Compound & Case & Theory & Remark & Result \\
\hline
α-cristobalite SiO$_{2}$(101) surface with 4.9 single silanols/nm² & etch step (*CH2)SiF2(CH3) + HF(g) + NH3(g) → *CH3 + NH3(g) + SiF3(CH3)(g) (HF breaking the last Si-C back bond, with NH3 as the proton's relay), 1.63 nm² surface cell & RPBE//r²SCAN+rVV10 & not checked against measurements; a lower adsorbed state, with the proton already passed, may exist & co-adsorption energy of both molecules before reaction (negative if bound) -0.89 eV \\
Ti–Pt pair (neutral atoms, isolated) & lowest-lying state found, measured from the free-atom dissociation limit & scalar-relativistic LDA & not checked against measurements; lacks spin-orbit coupling, which matters here & interaction energy (1 Å apart) 137.8 eV; interaction energy (1.1 Å apart) 82.07 eV; interaction energy (1.2 Å apart) 48.03 eV; interaction energy (1.3 Å apart) 26.67 eV; interaction energy (1.4 Å apart) 13.20 eV; interaction energy (1.5 Å apart) 4.860 eV \\
gas-phase reaction SnCl$_{4}$ + CH$_{3}$OH → Sn(CH$_{3}$O)Cl$_{3}$ + HCl & - & ωB97X-D3(BJ) & - & Sn-Cl distance (reacting bond in the first reactant) 2.28 Å; Sn-Cl Mayer bond order (reacting bond in the first reactant) 1.04; Hirshfeld charge on the Sn in the first reactant 0.56 e; H-O distance (reacting bond in the second reactant) 0.96 Å; H-O Mayer bond order (reacting bond in the second reactant) 0.98 \\
a-C:H with a hydrogen content of 36 at.% (simulation cell C$_{96}$H$_{54}$) & reaction C=C + HF → C(F)-CH of one molecule with one C=C bond, at one 1.34 Å bond picked for a low transition state, with the attacked C bonded to 3 C, and the double bond's other C to 1 H and 2 C at angles of 116° and 128° to the bond, with the molecule beside it, before it reacts & r²SCAN+rVV10 & the glass is a bond-switching model & Bader charge of the attacked C 0.07 e; Bader charge of the double bond's other C -0.25 e; Bader charge of the molecule's F -0.80 e; Bader charge of the transferred H 0.71 e \\